We ran r2SCAN on HSE06 geometries on substitutional Cr on the Ti site (CrTi) in rutile titanium dioxide (P42/mnm, #136) (charge 0, spin 1, about C2 symmetry, nucleus: Ti with 6 O at 1.85 to 2.09 Å, 3.55 Å from the atom with the most spin, mean of 2 alike) (remark: hardly checked against measurements for such a metal; in a test radical the isotropic part was over 25% off the all-electron value) and found that its ⁴⁷Ti isotropic hyperfine coupling constant is -1.15 MHz and its dipolar hyperfine constant T for ⁴⁷Ti (A∥ = a_iso + 2T) is -0.28 MHz.
When O diffusion along the coincidence interface of Ru(0001) with N-terminated TiN(111) (matched at 16:13 surface cells, rotated by 13.9°, TiN strained by 0.3% and 0.3%) is calculated with DFT-PBEsol (remark: the same calculation in r2SCAN missed its lab check; an idealized interface; some host atoms leave their sites in the lowest form), the segregation energy, E_seg, with respect to the most stable bulk site in Ru (negative for attraction) is -1.95 eV.
We ran DFT-r2SCAN on substitutional Ag on the Mg site (AgMg) in rocksalt magnesium oxide (total spin moment of 1 μB in the 0 charge state and 0 μB in the -1 charge state) (remark: such barriers missed their lab check, and real ones can be far lower) and found that its Eb,n (classical, CC diagram, q = 0 before capture) is 1.04 eV, its electron capture barrier from Marcus theory (initial charge state 0) is 1.29 eV and its Marcus barrier height for hole trapping at the defect with charge -1 is 0.18 eV.
When one impact of a neutral 25 eV Ar atom on clean Al(100) (normal incidence, aimed 0.1 Å from the topmost Al atom, impact parameters 0.10 Å to top-layer Al and 1.90 Å to Al lying 2.1 Å below the top, slab temperature 0 K, depth measured from the topmost host atom (negative above it)) is calculated with r2SCAN molecular dynamics (remark: one trajectory, not a mean), the distance from the impinging particle to its closest neighbor after 63.2 fs of simulation time is 2.95 angstrom, the distance from the impinging particle to its closest neighbor after 105.3 fs of simulation time is 3.14 angstrom, the distance from the impinging particle to its closest neighbor after 147.7 fs of simulation time is 3.28 angstrom, the distance from the impinging particle to its closest neighbor after 190.6 fs of simulation time is 3.30 angstrom, the distance from the impinging particle to its closest neighbor after 245.1 fs of simulation time is 3.57 angstrom and the distance from the impinging particle to its closest neighbor after 268.5 fs of simulation time is 3.91 angstrom.
When the S-Se pair (SSi–SeSi) in silicon-I (charge +1, spin 1/2, about C3v symmetry, nucleus: Se with 3 Si at 2.41 Å, part of the defect, 4.19 Å from the atom with the most spin) is calculated with DFT-HSE06 (remark: probably depends on the cell's size; sensitive to the k-mesh), the site spin magnetisation (Voronoi-cell integration) is 0.019 electrons, the Ns↑ − Ns↓ in the atom's PAW sphere is 0.016 electrons, the p-orbital spin population in the atom's PAW sphere is -0.006 electrons and the d contribution to the site's PAW-sphere spin magnetisation is 0.002 electrons.
When Si2H6* + Cl* → SiH3SiH2* + HCl* on Rh(211) (5.6 Cl/nm² precoverage) (1.07 nm² of surface per periodic cell) is calculated with RPBE//rev-vdW-DF2 (remark: not checked against measurements; an adsorbed state may be short-lived; only a state on top of the layer, and a chemisorbed one may have been missed; it may split as it lands; a bond is so stretched that an adsorbate may be little more than its pieces), the ΔrE for separately adsorbed species is -0.65 eV.
When the reaction CH3CH(CH3)OH* → CH3C(CH3)OH* + H* on Mo(110) precovered with 1.7 C6H6 per nm² (1.75 nm² cell) is calculated with RPBE//rev-vdW-DF2 (remark: the clean surface's cell may differ in width), the change in transition-state energy from the clean surface, with both energies relative to the gas is 0.40 eV.
When the breaking of the silicon-silicon bond in Si(OH)3-SiH2F (a molecular model of silicon) by HF under aqueous conditions (3 additional explicit water molecules, 1 M etchant, associative mechanism) is calculated with ωB97M-V/C-PCM//B3LYP-D4 (remark: this method missed its lab check), the ΔG‡(25 °C, largest rise from reactants or any earlier minimum) is 85.1 kJ/mol and the lg(k/s⁻¹) per bond from Eyring theory at 25 °C and c(etchant) = 1 mol/L is -2.1.
When gaseous RuCl2(NH2) (name: amidodichlororuthenium) is calculated with G0W0@ωB97X-D3(BJ)//ωB97X-D3(BJ) (remark: not checked against measurements), the electron binding energy of occupied level 13, numbered downward from the highest with degenerate levels taken together is 15.7 eV, the electron binding energy of occupied level 14, numbered downward from the highest with degenerate levels taken together is 18.2 eV, the electron binding energy of occupied level 15, numbered downward from the highest with degenerate levels taken together is 24.3 eV and the electron binding energy of occupied level 16, numbered downward from the highest with degenerate levels taken together is 27.7 eV.
We ran DFT-r2SCAN on I on a lattice site (IC) in diamond (carbon) (remark: this charge state isn't settled) and found that its nearest-neighbor I-C distance (charge state 0) is 1.94 angstrom, its I off-site displacement, q = 0 is 0.34 angstrom, its nearest-neighbor I-C distance (charge state -2) is 2.00 angstrom and its I off-site displacement, q = -2 is 0.56 angstrom.
When Zn on Al's site next to a vacancy of Al in wurtzite AlN (P63mc) (in its lowest form at each charge) is calculated with DFT-r2SCAN (remark: the spin is unsure; not checked against measurements), the Ω_rel for q = -1 with EF at the valence-band maximum is 7.3 Å^3, the V_rel (q = -1, EF = CBM) is 0.5 Å^3, the strain derivative of the defect formation energy, dE_f/dε, for biaxial tension in the (001) plane, q = -1, EF at the VBM is -248 meV/%, the strain sensitivity of the defect formation energy under [100] uniaxial tensile stress, signed minimum over orientations (q = -1, Fermi level at VBM) is -91 meV/% and the max. dE_f/dε over orientations (uniaxial stress ∥ [100], tensile ε > 0, q = -1, EF = E_VBM) is -87 meV/%.
When the reaction Ni(tmeda)Cl2* + Al(N(CH3)2)2* → Ni(tmeda)Cl* + Al(N(CH3)2)2Cl* on Al-terminated NiAl(100) (tmeda: tetramethylethylenediamine) is calculated with harmonic transition-state theory on rev-vdW-DF2 (remark: this method missed its lab check on barriers; the barrier may be far too high, as the path may not begin at the reactant's lowest pose), the 200 °C forward rate constant per site at unit coverages, log10(k/s⁻¹) is 0.1, the 300 °C forward rate constant per site at unit coverages, log10(k/s⁻¹) is 2.5, the 400 °C forward rate constant per site at unit coverages, log10(k/s⁻¹) is 4.2 and the lg(k_rev/s⁻¹) at 300 °C, site-normalised, unit coverages is -1.3.
When gaseous MoOBr4 is calculated with ωB97X-D3(BJ), the molecular dipole moment is 0.14 D.
We ran optB88-vdW//rev-vdW-DF2 on the reaction Cu(P(CH3)3)(acac)* → Cu(P(CH3)3)* + acac* on Al/Cu-terminated θ-CuAl2(101) (acac: acetylacetonate) (remark: this method puts whole depositions too far uphill) and found that its ΔrE for separately adsorbed species is -1.04 eV.
When AlMe2(OiPr) adsorbed on GaN(0001), with OH on three in four of the top Ga atoms and H2O on the rest (undissociated, 0.95 molecules/nm²) is calculated with ωB97M-V//r2SCAN+rVV10 (remark: not checked against measurements; the slab has an unscreened polarization field; counts from the monomer, though the vapour can be largely dimers; the surface is metastable, as it has a lower form; at best metastable, as a reacted form is lower in r2SCAN+rVV10), the binding energy to the surface (negative if bound) is -2.11 eV.
We ran DFT-PBEsol on interstitial F at the coincidence interface of Si-terminated CoSi2(111) with N-terminated wurtzite AlN(000-1) (one impurity atom per 1.10 nm², near-coincidence match of 9:13 surface cells, in-plane rotation 13.9°, misfit accommodated by straining AlN 0.7% and 0.7%) (remark: not checked against measurements; an idealized interface, with no sites tried inside the AlN) and found that its segregation energy from its most stable form, which pushes one Co off its site into an interstice, in bulk CoSi2 (negative if bound) (most stable site) is -1.54 eV.
We ran HISS on Mg on Zn's site next to a vacancy of O in wurtzite ZnO (P63mc) (net spin 1 μB at charge +1 and 0 μB at charge 0) (remark: one charge is never the lowest (negative U); the pair isn't bound at some charges; this method missed its lab check) and found that its donor level (+1/0) above Ev is 2.16 eV and its donor level (+1/0) below Ec is 1.30 eV.
When an ordered monolayer of the thiol C10H5F17S (R-SH → RS* + ½ H2, R = 1H,1H,2H,2H-perfluorodecyl) on bare WC(0001), ending in W (molecular coverage 3.42 nm⁻², 1 per periodic cell) is calculated with r2SCAN+rVV10 on rev-vdW-DF2 geometries (remark: this kind of calculation missed its lab check; such changes were mostly too negative), the Φ_coated − Φ_uncoated is -0.95 eV.
We ran LAK ΔSCF on r2SCAN geometries on the metal atom (of those within 4 Å) whose 1s level changes most at an O vacancy (charge +2) in amorphous In-Ga-Zn oxide (In:Ga:Zn = 4:1:1) (remark: not checked against measurements; a learned potential made the glass; without the cell's charged background, about 0.2 eV higher per unit of positive charge; some sites include a lasting rearrangement of the glass) and found that its mean shift in Zn 2p core-electron binding energy (ΔCEBE) across 7 sites where the atom is zinc, measured from that element's average in the defect-free film is 0.24 eV, its Zn 2p CLS (min. of 7 Zn sites, site BE minus average Zn BE in the defect-free film) is -0.09 eV and its Zn 2p binding energy minus its mean over Zn atoms in the defect-free film, highest of 7 sites where the atom in question is Zn is 0.56 eV.
We ran DFT-r2SCAN on interstitial O in HfZrO4 (Pc) (net spin 1 μB at charge -1 and 0 μB at charge -2) (remark: one charge is never the lowest (negative U); this method missed its lab check) and found that its double acceptor level (-1/-2) above Ev is 1.07 eV and its double acceptor level (-1/-2) below Ec is 3.40 eV.
We ran HSE06-D3(BJ)//r2SCAN+rVV10 on the etch step (*Br)(*P)GaBr2 → the surface without it + GaBr3(g) (GaBr3 leaving; once the site has reacted with 3 Br2) on clean (110) surface of GaP (simulation cell with a 1.25 nm² cross-section parallel to the surface) (remark: not checked against measurements; no saddle was found) and found that its activation energy Ea is 1.48 eV and its overall energy barrier, desorption included (largest energy rise from any state to any later state) is 1.48 eV.
When an O atom (bonded to 1 In and 2 Ga; 3.90 Å from the defect) at interstitial H (charge +1; as a hydroxyl; nearest metals Ga at 2.4 Å, Zn at 2.5 Å, Ga at 2.7 Å, Zn at 2.8 Å and In at 2.9 Å) in amorphous In-Ga-Zn oxide (In:Ga:Zn = 1:1:2) is calculated with HSE06 on r2SCAN geometries (remark: such values missed their lab check; a learned potential made the glass), the C_Q(¹⁷O) is 6.51 MHz.
When a 4-layer stack of GaSe in AbbA CaaC BccB CbbC stacking (sites lettered from the bottom, anions in capitals) is calculated with DFT (LDA) (remark: not checked against measurements), the lattice constant (fixed at the monolayer value) is 3.706 angstrom, the out-of-plane potential difference (top minus bottom, in vacuum) is 59.8 mV and the 2D electric polarization along the upward surface normal is 0.529 pC/m.
When the N-Ti pair (NO–TiZr) in monoclinic zirconia (P21/c, #14) (charge +2, spin 1/2, on the O site with 3 Zr at a mean 2.09 Å, about C1 symmetry, nucleus: Zr with 7 O at 2.07 to 2.28 Å, 3.12 Å from the atom with the most spin) is calculated with r2SCAN on HSE06 geometries (remark: hardly checked against measurements for such a metal; the isotropic part is numerically unsure by about 3 MHz; the isotropic part lacks core polarization; in a test radical the isotropic part was over 25% off the all-electron value), the ⁹¹Zr isotropic hyperfine coupling constant is -13.4 MHz.
We ran LAK on r2SCAN geometries on an O atom (bonded to 2 In and 2 Zn; 2.41 Å from the defect) at an O vacancy (charge +2; the missing O was bonded to 2 In and 2 Zn; nearest metals Zn at 2.4 Å, In at 2.5 Å, Zn at 2.7 Å, In at 2.8 Å and Zn at 2.9 Å) in non-crystalline In-Zn oxide of metal composition In:Zn = 1:1 (remark: such values missed their lab check; a learned potential made the glass) and found that its C_Q(¹⁷O) is 2.88 MHz.
When a Ga atom (bonded to 5 O; 3.64 Å from the defect) at an O vacancy with one H 2.3 Å away (charge -1; as H on metal; the missing O was bonded to 3 Ga; the metals nearest to the vacant site are Ga at 1.0 Å, Ga at 1.7 Å, Ga at 3.0 Å, Ga at 3.5 Å and Ga at 3.6 Å) in non-crystalline Ga2O3 is calculated with DFT-r2SCAN (remark: such values missed their lab check; a learned potential made the glass; metals trap two of the electrons; includes a lasting rearrangement of the glass), the ⁷¹Ga quadrupolar coupling constant C_Q is -8.8 MHz and the quadrupolar asymmetry parameter ηQ is 0.83.
We ran r2SCAN on HSE06 geometries on the Y-Zr pair (YAl–ZrAl) in alpha-alumina (charge 0, spin 1/2, about C3 symmetry, nucleus: O with 2 Al at 1.83 to 1.84 Å, 1 Zr at 2.16 Å and 1 Y at 2.28 Å, 2.16 Å from the atom with the most spin, mean of 3 alike) (remark: in a test radical the isotropic part was over 25% off the all-electron value) and found that its isotropic ¹⁷O HFCC is -8.39 MHz and its electron–nuclear dipolar coupling constant T for ¹⁷O (A∥ = A_iso + 2T) is -4.14 MHz.
We ran G0W0@ωB97X-D3(BJ)//ωB97X-D3(BJ) on gaseous BMe2(dmp) (name: (3-dimethylaminopropyl)dimethylborane) and found that its electron binding energy of occupied level 13, numbered downward from the highest with degenerate levels taken together is 14.9 eV, its electron binding energy of occupied level 14, numbered downward from the highest with degenerate levels taken together is 15.5 eV, its electron binding energy of occupied level 15, numbered downward from the highest with degenerate levels taken together is 16.3 eV, its electron binding energy of occupied level 16, numbered downward from the highest with degenerate levels taken together is 17.0 eV, its electron binding energy of occupied level 17, numbered downward from the highest with degenerate levels taken together is 17.5 eV and its electron binding energy of occupied level 18, numbered downward from the highest with degenerate levels taken together is 19.0 eV.
We ran LAK on r2SCAN geometries on an O atom (bonded to 2 In and 1 Ga at 1.87 to 2.21 Å) in a-In–Ga–Zn–O with cation ratio In:Ga:Zn = 2:1:3 (defect-free quenched configuration #6) (remark: such values missed their lab check; a learned potential made the glass) and found that its C_Q(¹⁷O) is 4.68 MHz.
We ran r2SCAN on HSE06 geometries on a W interstitial defect (W_{i}) in zincblende gallium arsenide (charge +3, spin 3/2, about Td symmetry, nucleus: Ga with 4 As at 2.37 to 2.53 Å and 1 W at 2.69 Å, 2.69 Å from the atom with the most spin, mean of 4 alike) and found that its site spin magnetisation (Voronoi-cell integration) is 0.029 electrons.
When Pd2Si (palladium silicide) (P-62m, #189) (Fe2P-type, (0001)[-12-10] shear, other stress components relaxed) is calculated with DFT-PBEsol, the Cauchy shear stress at 1.4% shear strain is 1.53 GPa, the Cauchy shear stress at 3.5% shear strain is 3.77 GPa, the Cauchy shear stress at 7% shear strain is 7.20 GPa, the Cauchy shear stress at 10.5% shear strain is 9.77 GPa, the Cauchy shear stress at 12.2% shear strain is 10.7 GPa and the Cauchy shear stress at 14% shear strain is 11.2 GPa.
When the gas-phase ligand exchange W(CH3)3F3 + Al(CH3)3 → W(CH3)4F2 + Al(CH3)2F is calculated with ωB97X-D3(BJ), the singlet TS entropy with respect to the isolated reactants (step 1 of 2, 298 K, 1 bar) is -205.8 J/(mol K) and the ΔZPE‡ relative to separated reactants (singlet path, step 1 of 2) is 8.8 kJ/mol.